| formula | functional | remark | result |
|---|---|---|---|
| decomposition of surface-bound SiCl(CH₃)₃ to surface-bound Si(CH₃)₃ and chlorine adatom on Mo(110) | optB88-vdW//rev-vdW-DF2 | the same calculation in rev-vdW-DF2 missed its lab check | ETS − EIS, with the adsorbed reactant as initial state 0.42 eV; energy of the activated complex relative to the reactant in the gas phase -0.34 eV |
| Ru(PF₂)₂(PF₃)* dissociation into Ru(PF₂)(PF₃)* and PF₂* on Ru(0001) | r2SCAN+rVV10//rev-vdW-DF2 | the same calculation in rev-vdW-DF2 missed its lab check; a ligand is bound by another atom than usual | ETS − EIS, with the adsorbed reactant as initial state 0.98 eV |